First-principles data

## gaseous WBr6, name: tungsten hexabromide
ωB97M-V without VV10//ωB97X-D3(BJ) results
remark: not checked against measurements
mean static electronic polarizability: 29.4 Å³

## gaseous PbOF, name: fluorooxolead
ωB97M-V without VV10//ωB97X-D3(BJ) results
remark: not checked against measurements
mean static electronic polarizability: 6.30 Å³

## gaseous CoCp(CO), name: carbonyl(cyclopentadienyl)cobalt
ωB97M-V without VV10//ωB97X-D3(BJ) results
remark: not checked against measurements
mean static electronic polarizability: 14.4 Å³

## gaseous Ru(allyl)Br(CO)2, name: (allyl)bromodicarbonylruthenium
ωB97M-V without VV10//ωB97X-D3(BJ) results
remark: not checked against measurements
mean static electronic polarizability: 18.5 Å³

## gaseous GaH3(OH2), name: aquatrihydridogallium
ωB97M-V without VV10//ωB97X-D3(BJ) results
remark: not checked against measurements
mean static electronic polarizability: 6.37 Å³

## gaseous VO(OMe)2, name: dimethoxooxovanadium
ωB97M-V without VV10//ωB97X-D3(BJ) results
remark: not checked against measurements
mean static electronic polarizability: 10.9 Å³

## gaseous MoCl3(OtBu), name: (tert-butoxo)trichloromolybdenum
ωB97M-V without VV10//ωB97X-D3(BJ) results
remark: not checked against measurements
mean static electronic polarizability: 21.0 Å³

## gaseous Y(MeCp)3, name: tris(methylcyclopentadienyl)yttrium
ωB97M-V without VV10//ωB97X-D3(BJ) results
remark: not checked against measurements
mean static electronic polarizability: 33.3 Å³

## gaseous Al(OiPr)2, name: diisopropoxoaluminium
ωB97M-V without VV10//ωB97X-D3(BJ) results
remark: not checked against measurements
mean static electronic polarizability: 17.4 Å³

## gaseous AlMeCl, name: chloro(methyl)aluminium
ωB97M-V without VV10//ωB97X-D3(BJ) results
remark: not checked against measurements
mean static electronic polarizability: 9.68 Å³

## gaseous ZnEt(CF3), name: ethyl(trifluoromethyl)zinc
ωB97M-V without VV10//ωB97X-D3(BJ) results
remark: not checked against measurements
mean static electronic polarizability: 9.73 Å³

## gaseous AlH(OtBu), name: (tert-butoxo)hydridoaluminium
ωB97M-V without VV10//ωB97X-D3(BJ) results
remark: not checked against measurements
mean static electronic polarizability: 13.9 Å³

## gaseous RuOF3, name: trifluorooxoruthenium
ωB97M-V without VV10//ωB97X-D3(BJ) results
remark: not checked against measurements
mean static electronic polarizability: 6.15 Å³

## gaseous SiEtF3, name: ethyltrifluorosilane
ωB97M-V without VV10//ωB97X-D3(BJ) results
remark: not checked against measurements
mean static electronic polarizability: 7.06 Å³

## gaseous VO(OH), name: hydroxooxovanadium
ωB97M-V without VV10//ωB97X-D3(BJ) results
remark: not checked against measurements
mean static electronic polarizability: 5.61 Å³

## gaseous Zr(CH2Ph)Cl3, name: (benzyl)trichlorozirconium
ωB97M-V without VV10//ωB97X-D3(BJ) results
remark: not checked against measurements
mean static electronic polarizability: 24.2 Å³

## gaseous Sb(SiMe3)3, name: tris(trimethylsilyl)antimony
ωB97M-V without VV10//ωB97X-D3(BJ) results
remark: not checked against measurements
mean static electronic polarizability: 36.0 Å³

## gaseous MgH(NHMe), name: hydrido(methylamido)magnesium
ωB97M-V without VV10//ωB97X-D3(BJ) results
remark: not checked against measurements
mean static electronic polarizability: 7.78 Å³

## gaseous RhO(OH), name: hydroxooxorhodium
ωB97M-V without VV10//ωB97X-D3(BJ) results
remark: not checked against measurements
mean static electronic polarizability: 6.45 Å³

## gaseous CrI2, name: chromium diiodide
ωB97M-V without VV10//ωB97X-D3(BJ) results
remark: not checked against measurements
mean static electronic polarizability: 16.3 Å³

## gaseous HfBr(NMe2)2, name: bromobis(dimethylamido)hafnium
ωB97M-V without VV10//ωB97X-D3(BJ) results
remark: not checked against measurements
mean static electronic polarizability: 21.3 Å³

## gaseous Li(allyl), name: (allyl)lithium
ωB97M-V without VV10//ωB97X-D3(BJ) results
remark: not checked against measurements
mean static electronic polarizability: 8.66 Å³

## gaseous CuClBr, name: bromochlorocopper
ωB97M-V without VV10//ωB97X-D3(BJ) results
remark: not checked against measurements
mean static electronic polarizability: 12.5 Å³

## gaseous TeMe2, name: dimethyltellurium
ωB97M-V without VV10//ωB97X-D3(BJ) results
remark: not checked against measurements
mean static electronic polarizability: 10.3 Å³